DFT results

compound; symmetry; case; functional; remark; ionization potential [eV]
WSi2C3(100) surface; I-4m2; 6.2 Å slab; r²SCAN; -; 5.10
Rb4IrO4(100) surface; I4/m; 16.3 Å slab; LDA; not the ground state; 1.06
Cs2CuBrCl6(100) surface; I4/mmm; 7.5 Å slab; GGA-PBEsol; -; 6.70
Pb3CdSnTe5; Cm; (010) surface, 9.0 Å film; r²SCAN; -; 4.96